Task: estimate the HSE06 on r2SCAN geometries result for an O atom (bonded to 2 In and 2 Ga at 1.92 to 2.38 Å) in amorphous InGaZnO4 quenched at 270 K/ps (melt-quench model no. 5, without defects) (remark: such values missed their lab check; a learned potential made the glass).
Answer: oxygen-17 quadrupolar coupling C_Q -2.42 MHz